| Formula | Space group | Case | Method | Result |
|---|---|---|---|---|
| YAlBr6 | P-1, no. 2 | - | DFT-r2SCAN | density 3.03 g cm⁻³; E_hull (compound itself excluded from the hull) 6 meV per atom; crystal binding energy relative to isolated atoms 3.66 eV per atom |
| Li2Be8C3N2 | R-3m, no. 166 | neutral nitrogen vacancy, N-rich conditions | DFT-r2SCAN | E_form 5.58 eV |
| InGa3O6 | Cm | - | DFT-HSE06 | volume per atom 11.8 A^3/atom |
| U4Zr4P7 | R3m, no. 160 | - | DFT-r2SCAN | net magnetization 0.00 μ_B/atom |